DFT results

According to GGA-PBEsol, an In substitutional on Ga in FePt9Ga2 (space group P4/mmm) (1 in 8) (remark: not the ground state) has a DOS near EF (about ±0.4 eV) of 0.706 states/eV per atom, a spin polarization around the Fermi energy of -1.56 %, a total magnetic moment per cell of 18.75 μ_B and a largest local magnetic moment (spin contribution) of 3.381 μ_B.

According to rVV10, a Sb substitutional on Nb (site 1 of 2) in NbSe2 (space group P63/mmc) (1 in 12) has a DOS near EF (about ±0.4 eV) of 0.640 states/eV per atom.

At the HSE level, Cd substituting for Ca in Sr3Ca2Al5Sn (space group P-6m2) (25% Cd) shows a DOS near EF (about ±0.4 eV) of 0.343 states/eV per atom.

According to LDA, ScMnNi4 (space group F-43m) has a DOS near EF (about ±0.4 eV) of 0.848 states/eV per atom, a spin polarization around the Fermi energy of -35.42 % and a largest local magnetic moment (spin contribution) of 4.018 μ_B.

According to r2SCAN+D3(BJ), an As substitutional on Se in VZrS2Se2 (space group P-3m1) (12.5% As) has a DOS near EF (about ±0.4 eV) of 0.353 states/eV per atom, a spin polarization around the Fermi energy of 60.72 %, a total magnetic moment per cell of 3.635 μ_B and a largest local magnetic moment (spin contribution) of 1.388 μ_B.

At the HSEsol level, Ta substituting for Y (20-fold site) in YCuAl2 (space group C2/m) (1 in 9) shows a DOS near EF (about ±0.4 eV) of 0.390 states/eV per atom.

At the r²SCAN level, a Pt substitutional on Pd in Ba8Pd3Cu (space group R-3m) (1 in 6) shows a DOS near EF (about ±0.4 eV) of 0.763 states/eV per atom.

According to vdW-DF-cx, Au3Cu3Ga (space group P63/m) has a DOS near EF (about ±0.4 eV) of 0.283 states/eV per atom.